zirconium telluride (ZrTe) (F-43m); DFT-PBEsol; formation energy from the elements: 0.0 eV per atom
lead ruthenium phosphide (PbRuP₂) (R3m); PET-OMat-S (machine-learned potential); formation energy from the elements: 0.1 eV per atom
L12 Ni₃Pd; WC; formation energy from the elements: 0.0 eV per atom
ordered TiSTe₀.₅Se₀.₅ (P3m1); DFT-r2SCAN (remark: doubtful: it includes the strain energy of another functional's geometry); formation energy from the elements: -1.3 eV per atom
PbCdH4 (P4/mmm); DFT-PBEsol; formation energy from the elements: 0.4 eV per atom
Y6GaAlC2 (P4/mmm); PET-OMat-S (machine-learned potential); formation energy from the elements: -0.5 eV per atom
Al₃AsSb₂ (Cm); DFT-r2SCAN; formation energy from the elements: -0.4 eV per atom
ε-NbN (P6₃/mmc), started as P63/mmc; PET-OMat-S (machine-learned potential); formation energy from the elements: -0.9 eV per atom; vs measured: NbN (phase not stated): formation enthalpy = -56.2 kcal/mol (298 K)
intermetallic Cr₅AgGa₃ (P6₃/mcm); DFT-PBE; formation energy from the elements: 0.2 eV per atom
lithium lead silicide (LiPbSi) (P6₃/mmc); DFT-r2SCAN; formation energy from the elements: 0.1 eV per atom
ordered MoS₀.₅Se₁.₅, nanosheet; DFT (LDA); formation energy from the elements: -0.8 eV per atom
ZnGa₂S₂Se₂ (C2); SevenNet-l3i5 (machine-learned potential); formation energy from the elements: -0.7 eV per atom
Zn2STe (Cm); DFT-PBEsol; formation energy from the elements: -0.5 eV per atom
ordered GaP₀.₈As₀.₂ (R3m); PET-MAD-S 1.6+D3(BJ) (machine-learned potential); formation energy from the elements: -0.5 eV per atom
tin platinum sulfide (SnPtS₄) (P2/m); DFT (LDA) (remark: doubtful: it includes the strain energy of another functional's geometry); formation energy from the elements: -0.6 eV per atom
rubidium hafnium oxide (Rb₂Hf₂O₅) (P4/mmm); DFT-PBEsol; formation energy from the elements: -2.8 eV per atom
Sc₃SbTe₆ (R3m); DFT (LDA); formation energy from the elements: -0.9 eV per atom
rock-salt SrSe (Fm-3m); LAK; formation energy from the elements: -2.3 eV per atom; vs measured: formation enthalpy = -385.8 kJ/mol (298 K)
PbCdSSe (P4/mmm); LAK (remark: doubtful: it includes the strain energy of another functional's geometry); formation energy from the elements: -0.6 eV per atom
Al₂SiO₅ (Cmcm); optB88-vdW (remark: doubtful: it includes the strain energy of another functional's geometry); formation energy from the elements: -3.1 eV per atom; vs measured: Al2SiO5 (sillimanite, Pnma): formation enthalpy = -2586.1 kJ/mol (298 K, assessed for consistency with phase equilibria)
intermetallic PtRh₂Al₃ (Cmmm); PW91 (remark: doubtful: it includes the strain energy of another functional's geometry); formation energy from the elements: -1.0 eV per atom
hafnium tungsten tantalum nitride (HfW₂Ta₃N₆) (Pmm2); MACE-MPA-0 (machine-learned potential); formation energy from the elements: -0.8 eV per atom
Cr2OSBr2 (Pmm2); r2SCAN+rVV10; formation energy from the elements: -1.3 eV per atom
Sn3Ge5 (P3m1); DFT-PBE; formation energy from the elements: 0.1 eV per atom